Computed values

LiN$_{3}$ [C2/m] was studied in r2SCAN, where its density equals 1.90 g/cm³, its energy above competing phases equals 52 meV/atom and its cohesive energy equals 4.15 eV/atom. Experiment gives LiN3 (C2/m) a density of 1.84 g/cm³ (monoclinic).